DFT results

ordered GaAs0.2Sb0.8 [R3m] / SG4 / mean density of states in a window of roughly ±0.2 eV centred on EF: 0.035 states/eV per atom
LuZr3N4 [Pm-3m] / HSE06 / mean density of states in a window of roughly ±0.2 eV centred on EF: 0.203 states/eV per atom
Ni2SnSb [P-6m2], +2.4% biaxial strain in the (0001) plane / PBEsol / mean density of states in a window of roughly ±0.2 eV centred on EF: 0.491 states/eV per atom / ⟨vF⟩: 6.684 10⁵ m/s / polarization-averaged intraband plasma energy: 6.238 eV / ħω_p,ab: 6.940 eV / c-axis Drude plasma frequency: 4.516 eV / product of resistivity and electron mean free path, averaged over directions: 9.800 10⁻¹⁶ Ω m²
La3TeS2 [P-3m1] / r²SCAN / mean density of states in a window of roughly ±0.2 eV centred on EF: 0.577 states/eV per atom / polarization-averaged intraband plasma energy: 3.625 eV / ħω_p,ab: 3.600 eV / c-axis Drude plasma frequency: 3.675 eV / product of resistivity and electron mean free path, averaged over directions: 20.11 10⁻¹⁶ Ω m² / resistivity–mean free path product in the basal plane: 20.17 10⁻¹⁶ Ω m²
Zr6CuIn [Pm-3] / SCAN+rVV10 / mean density of states in a window of roughly ±0.2 eV centred on EF: 0.863 states/eV per atom
La2GaTe [Cmcm] / r²SCAN / mean density of states in a window of roughly ±0.2 eV centred on EF: 0.670 states/eV per atom
hexagonal Co3N / r²SCAN+rVV10 / mean density of states in a window of roughly ±0.2 eV centred on EF: 0.925 states/eV per atom / spin polarisation near the Fermi level: -66.66 % / maximum spin magnetic moment on a single atom: 1.295 Bohr magnetons
BaSrCuZn [R3m] / PBEsol / mean density of states in a window of roughly ±0.2 eV centred on EF: 0.815 states/eV per atom / modulus of rigidity (Hill average): 8.28 GPa / modulus of elasticity (Hill average): 21.74 GPa / second-order elastic constant C11: 42.75 GPa / second-order elastic constant C12: 22.61 GPa / second-order elastic constant C13: 8.72 GPa
Sc2N [P6_3mc] / HSE06 / mean density of states in a window of roughly ±0.2 eV centred on EF: 0.521 states/eV per atom / modulus of rigidity (Hill average): 61.39 GPa / modulus of elasticity (Hill average): 155.5 GPa / second-order elastic constant C11: 240.2 GPa / second-order elastic constant C12: 81.01 GPa / second-order elastic constant C13: 38.17 GPa
VPtGe [P2_1/m], (100) biaxial strain, ε = +1.5% / rVV10 / mean density of states in a window of roughly ±0.2 eV centred on EF: 0.580 states/eV per atom
Ta4AuC2As [P-6m2] / r²SCAN-L / mean density of states in a window of roughly ±0.2 eV centred on EF: 0.336 states/eV per atom
HfMo3N4 [Pm-3m], using the HfTi3N4 cell parameters / SOGGA / mean density of states in a window of roughly ±0.2 eV centred on EF: 0.675 states/eV per atom